First-principles data

crystal  space group  case  method  result
MgHfBi  P4/nmm, tetragonal  (100) facet, 4.3 Å thin film  r2SCAN+SOC  density of electronic states g(E) within roughly 0.2 eV on either side of the Fermi level 1.212 states/eV per atom
Sr2GeO4  Fddd, orthorhombic  (010) facet, 10.4 Å thin film  DFT-PBEsol  electron affinity 2.47 eV
MgIn2GeO6  R3, rhombohedral  Mg_In^0 center (site 1 of 2), 40-atom supercell  DFT-r2SCAN  mean outward NN displacement Δr around the defect -0.038 angstrom; max. displacement of host atoms 0.072 angstrom
Fe2SnPb3  Fmm2, orthorhombic  -  SevenNet-l3i5 (machine-learned potential)  average volume per atom 21.6 Å³/atom
Pd5AuCu4  Amm2, orthorhombic  -  DFT-r2SCAN  E_f -0.12 eV per atom
VPt3S4Se4  Pm, monoclinic  -  r2SCAN+D3(BJ)  average volume per atom 19.6 Å³/atom
Nb10Ga6C  P-31m  Si substituting for Ga, 1 in 12  DFT-HSE06  density of electronic states g(E) within roughly 0.4 eV on either side of the Fermi level 0.391 states/eV per atom
PbZnSeTe  P3m1, trigonal  atomically thin sheet, 2-layer slab  HSE06+D3  mean NN distance 2.680 angstrom; thickness d from the bottommost to the topmost atom 13.60 angstrom; average interlayer spacing 8.008 angstrom
Zr3Ti5N8  F222, orthorhombic  -  DFT-r2SCAN  a 6.215 angstrom; b 6.218 angstrom; lattice parameter c 17.50 angstrom
ZnBi2MnO6  R3, rhombohedral  O_i^0 center, 30-atom supercell  r2SCAN+rVV10  cell spin magnetic moment 9 μ_B; largest local magnetic moment (spin contribution) 2.562 μ_B
Co5Al  P-62m, hexagonal  -  DFT-PBEsol  net spin moment 1.13 μB per atom
Zr4AuAs  P4/mcc, tetragonal  Ti_Zr center, 1 out of 16  DFT-r2SCAN  density of electronic states g(E) within roughly 0.4 eV on either side of the Fermi level 0.753 states/eV per atom